DFT results

Sr4Cu2Al3 (C2/m), (110) surface, 7.8 Å film by HSEsol (remark: doubtful: it includes the strain energy of another functional's geometry) → specific surface energy 0.67 J m⁻²